Calculated properties

At the HSEsol level, the (001) surface of BaAs2P (C2/m) (4.5 Å film) shows a CBM depth below vacuum of 1.87 eV.

At the PBEsol level, the (110) surface of Nb$_{3}$V (Fm-3m) (6.8 Å film) shows a WF of 4.72 eV.

At the LDA level, MoCr$_{4}$Ir (F-43m) shows an average DOS within approximately ±0.4 eV of the Fermi level of 0.987 states/eV per atom.

According to r2SCAN, alpha-PbO2-type GeO2 (Pbcn) has a Voigt–Reuss–Hill shear modulus of 148.7 GPa, a Young's modulus (Voigt–Reuss–Hill average) of 375.3 GPa, a Voigt-Reuss-Hill Poisson ratio ν$_{VRH}$ of 0.262, a polycrystalline longitudinal sound velocity of 8.524 km s⁻¹, a polycrystalline shear wave velocity of 4.840 km s⁻¹ and a θ$_{D}$ from the mean sound velocity of 766.7 K. In experiments on GeO2 (amorphous), the Poisson's ratio is 0.209 (298 K). In experiments on GeO2 (amorphous, glass), the Young's modulus is 43.3 GPa. In experiments on GeO2 (amorphous, vitreous), the shear modulus is 18.9 GPa (77 K). In experiments on GeO2 (rutile, P42/mnm), the longitudinal speed of sound is 8.56 km/s (293 K, Hill average of single-crystal elastic constants, ultrasonic pulse), the transverse speed of sound is 4.9 km/s (298 K) and the Debye temperature is 773.3 K (293 K, from elastic constants, Hill average of single-crystal elastic constants, ultrasonic pulse).

According to r2SCAN, the (10-10) surface of Mg$_{2}$Sc$_{3}$Pd$_{4}$ (P-3m1) (7.9 Å film) has an E$_{surf}$ of 1.36 J/m^2.

At the r2SCAN+SOC level, a Sc substitutional on Zr (13-fold site) in Co$_{2}$Zr$_{3}$Si$_{4}$ (C2/m) (1 in 9) shows an average DOS within approximately ±0.4 eV of the Fermi level of 0.549 states/eV per atom.

At the r2SCAN level, a P substitutional on O (next to 2 Cu) in dicalcium cuprate (Immm) (1 in 15) (remark: doubtful: the average over energy may be far from the value at the Fermi level itself, and can even change the other way) shows an average DOS within approximately ±0.4 eV of the Fermi level of 0.199 states/eV per atom.

At the LDA level, the (100) surface of Ga$_{3}$N$_{2}$P (Imm2) (6.8 Å film) shows a CBM depth below vacuum of 4.17 eV.

At the PBEsol+DMFT level, neutral Cu at an interstitial site in Zn$_{2}$Cr$_{3}$AlSe$_{8}$ (R-3m) (28-atom cell) shows a max. long-lived d moment (PM state) of 3.648 μ_B and an instantaneous d-shell moment (maximum over sites) of 3.810 μ_B.

At the r2SCAN level, a Cl substitutional on N (site 8 of 8) in Ta$_{2}$W$_{5}$MoN$_{8}$ (P1) (1 in 16) (remark: doubtful: the cells may differ in a second way, such as a distortion that only some of them made, so their differences needn't come from the stated change) shows an average DOS within approximately ±0.4 eV of the Fermi level of 0.351 states/eV per atom.

At the PET-OMat-S (machine-learned potential) level, the (001) surface of MoCo$_{8}$ (I4/mmm) (5.2 Å film) shows an E$_{surf}$ of 2.70 J/m^2.

According to LDA, a two-dimensional structure of zirconium disulfide (R-3m) (2 layers) has a CBM depth below vacuum of 5.69 eV.

According to optPBE-vdW, the (110) surface of MgTi2Mo (P4/mmm) (11.4 Å film) has an E$_{surf}$ of 1.81 J/m^2.

At the HSE06 level, a film, in (11-20) orientation, of LaTaSi$_{3}$ (about 9 Å thick (on the ordered crystal's own axes), with Ga for the outermost Si) shows a computed band gap E$_{g}$ of 0.00 eV.

At the r2SCAN+rVV10 level, Au substituting for Pd (site 1 of 4) in Pd13Al9 (P-3m1) (1 in 26) shows an average DOS within approximately ±0.4 eV of the Fermi level of 0.284 states/eV per atom.

At the r2SCAN+D3(BJ) level, Sb substituting for S in K2WO3S (P-1) (1 in 4) shows a computed largest gap near E$_{F}$ of 1.472 eV and a computed ε(lowest unoccupied) − ε(highest occupied) of 0.794 eV.

According to r2SCAN, the (110) surface of Nb$_{4}$Ru$_{5}$Zn (P4/mmm) (6.7 Å film) has a mean nearest-neighbour distance of 2.603 angstrom, a slab thickness between the outermost nuclei of 4.924 angstrom and a smallest interatomic separation of 2.524 angstrom.

According to MS-PBEl, the (110) surface of SnTe3 (P4/mmm) (12.6 Å film) (remark: doubtful: it includes the strain energy of another functional's geometry) has an E$_{surf}$ of 0.11 J/m^2.

At the LDA level, a neutral manganese vacancy defect in tetragonal rubidium manganese hydride (Rb₃MnH₅) (I4/mcm) (36-atom cell) (remark: not the ground state; doubtful: the cell, or its vacuum, may be too small for this result) shows a computed largest gap near E$_{F}$ of 1.017 eV and a computed ε(lowest unoccupied) − ε(highest occupied) of 1.017 eV.

At the r2SCAN level, the neutral Hg self-interstitial in Hg$_{2}$SSe (I-42d) (32-atom cell, from the pure elements) shows a defect formation energy of 1.53 eV.

At the r2SCAN+rVV10 level, a Cl substitutional on S in CuIn$_{3}$P$_{2}$S$_{2}$ (P-4m2) (1 in 8) shows a ΔE$_{sub}$ of 0.77 eV.

According to r2SCAN+SOC, HfAu4 (Fmmm) has an average DOS within approximately ±0.4 eV of the Fermi level of 0.363 states/eV per atom.

At the r2SCAN+rVV10 level, the (001) surface of orthorhombic LuGaO$_{3}$ (10.3 Å film) shows a CBM depth below vacuum of 3.33 eV.

According to HSEsol+SOC, the (101) surface of Sc$_{5}$IrNi$_{4}$ (P4/mmm) (9.2 Å film) (remark: doubtful: it includes the strain energy of another functional's geometry) has an E$_{surf}$ of 2.07 J/m^2.